Simulation summary

We ran rev-vdW-DF2 on CH2CHI(ads) on Pt(111) and found that its shortest bond from adsorbate C to surface Pt is 2.01 Å, its shortest bond from adsorbate I to surface Pt is 2.69 Å, its C-H bond length within the adsorbate is 1.10 Å, its C-C bond length within the adsorbate is 1.49 Å and its C-I bond length within the adsorbate is 2.32 Å.